First-principles data

WSeTe, 2D sheet, biaxial in-plane strain ε = +1% by PBE (remark: without LO-TO splitting) → maximum zone-center phonon frequency (no LO-TO splitting) 272 1/cm
hcp Ag (P63/mmc), +3% biaxial strain in the (0001) plane by PBE+D3(BJ) (remark: without LO-TO splitting) → maximum zone-center phonon frequency (no LO-TO splitting) 183 1/cm